Computed values

According to HSE12, a (110)-oriented surface of Ca-Pd-Au compound Ca3Pd2Au (P4/mmm) (9.9 Å thin film) (remark: doubtful) has a DOS near EF (about ±0.2 eV) of 0.224 states/eV per atom.
According to DFT (r2SCAN), the Ca-Zn-Al compound CaZn2Al2 (I4/mmm) has a DOS near EF (about ±0.4 eV) of 0.322 states/eV per atom, a G_VRH of 45.37 GPa, an isotropic Young's modulus in the Voigt–Reuss–Hill (VRH) scheme of 111.6 GPa, an elastic stiffness constant C11 of 129.7 GPa, an elastic stiffness constant C12 of 25.71 GPa and an elastic stiffness constant C13 of 47.86 GPa.
According to hybrid DFT (HSE06), a (110)-oriented slab of Mg-Sc-Au compound MgScAu2 (approx. thickness 9 Å, Zn instead of the outermost Au) has a theoretical Eg of 0.00 eV.
According to DFT (r2SCAN), substitutional Ge on the Al site in LiAlSe2 (lithium aluminum selenide) (I-42d) (10% Ge substitution) has a unit cell dimension a of 5.874 Å, a lattice parameter c of 10.82 Å, an average nearest-neighbor distance at the 4-coordinate dopant site of 2.537 Å and a change in average atomic volume of 0.914 %.
According to hybrid DFT (HSE06), substitutional Cd on the Ga site in La-Au-Ga-Al compound LaAuGa2Al4 (P4/mmm) (on 1 of 8 sublattice sites) has a DOS near EF (about ±0.4 eV) of 0.201 states/eV per atom.
At the vdW-DF2 level, the Ti-Mo-Cu compound Ti2MoCu (P4/mmm) shows a theoretical Eg of 0.00 eV.
At the DFT (r2SCAN) level, the Mn-Ir-Ga compound MnIr2Ga4 (C2/m) shows a DOS near EF (about ±0.4 eV) of 0.273 states/eV per atom, a spin polarisation in the vicinity of the Fermi level of -22.25 % and a largest local spin magnetic moment μ_spin of 3.713 Bohr magnetons.
At the DFT (PBEsol) level, the Ba-Ag-Zn compound Ba2AgZn3 (Fmmm) shows a DOS near EF (about ±0.4 eV) of 0.697 states/eV per atom.
At the AM05 level, substitutional In on the Ge site in Ga3Ge2O14Sr3Ta (P321) (on 1 of 4 sublattice sites) (remark: doubtful: it includes the strain energy of another functional's geometry) shows an energy of substitution of 3.79 eV.
According to DFT (PBEsol), the Ti-Mo-Pt-Al compound TiMo5PtAl (Pmm2) (remark: doubtful: the average over energy may be far from the value at the Fermi level itself, and can even change the other way) has a DOS near EF (about ±0.4 eV) of 0.947 states/eV per atom.
At the vdW-DF2 level, a (10-10)-oriented surface of Zr-Ir-Ni-Zn compound Zr3IrNi2Zn3 (P-62m) (18.3 Å thin film) (remark: doubtful: it includes the strain energy of another functional's geometry) shows a specific surface energy of 1.56 J m⁻².
At the SOGGA11 level, Ga substituting for Cr in BaCrP2O7 (P-1) (1 in 4) shows a M_tot per cell of 13 Bohr magnetons and a largest local spin magnetic moment μ_spin of 3.713 Bohr magnetons.